Computed values

| compound | space group | method | result |
|---|---|---|---|
| HgGaCl3 | P21 | r²SCAN+rVV10 | mh* (∥ a) 0.92 m_e; hole effective mass along the b axis 6.0 m_e; hole effective mass perpendicular to the ab plane 30 m_e |
| Rb2Li2ZrS4 | C2/m, monoclinic | r²SCAN | hole effective mass along the b axis 0.45 m_e; mh* (∥ a) 1.4 m_e |
| Cs3HgBr5 | Pnma | r²SCAN+rVV10 | c-axis hole effective mass 3.8 m_e; mh* (∥ a) 11 m_e; hole effective mass along the b axis 16 m_e |
| C2H8CaO6P2 | C2/c | r²SCAN+rVV10 | c-axis hole effective mass 2.6 m_e; hole effective mass along the b axis 5.1 m_e |
| double half-Heusler Ti2Ni2InSb | - | r²SCAN | m* of holes parallel to the (001) plane 1.4 m_e; c-axis hole effective mass 1.5 m_e |
| Ba2CuAgAs2 | P-6m2, hexagonal | r²SCAN+rVV10 | m* of holes parallel to the (001) plane 0.15 m_e; c-axis hole effective mass 1.0 m_e |
| K2Li2TiSe4 | I-42m, tetragonal | r²SCAN+rVV10 | m* of holes parallel to the (001) plane 1.8 m_e |
| Ba2(C2O4)2·7H2O | C2/c, monoclinic | r²SCAN+rVV10 | m* of holes at 2° from the c-axis 9.2 m_e; hole effective mass along the b axis 23 m_e; hole effective mass at 2 degrees from the direction perpendicular to the bc plane 24 m_e |
| Na3Ca2AuO6 | C2/m | r²SCAN | m* of holes at 3° from the c-axis 2.0 m_e; hole effective mass at 3 degrees from the direction perpendicular to the bc plane 3.1 m_e; hole effective mass along the b axis 16 m_e |
| C4H12Cl4Se2Te | P2_1/c, monoclinic | r²SCAN+rVV10 | hole effective mass along the b axis 0.57 m_e; hole effective mass at 11 degrees from the direction perpendicular to the bc plane 0.71 m_e; m* of holes at 11° from the c-axis 8.5 m_e |
| Cs2TeS2 | Cmc21 | r²SCAN+rVV10 | mh* (∥ a) 2.8 m_e; hole effective mass along the b axis 2.9 m_e; c-axis hole effective mass 2.9 m_e |
| Ag6Mo2O7ClF3 | P3m1, trigonal | r²SCAN | m* of holes parallel to the (001) plane 2.1 m_e; c-axis hole effective mass 2.5 m_e |